formula & space group & system & theory & mean distance to the nearest neighbour [Å] & distance between the film's outermost nuclei [Å] & shortest distance between two atoms [Å] \\
\hline
intermetallic Sc$_5$Ag$_4$In(110) slab & P4/mmm, tetragonal & 9.6 Å thick & r2SCAN meta-GGA & 2.871 & 7.701 & 2.788 \\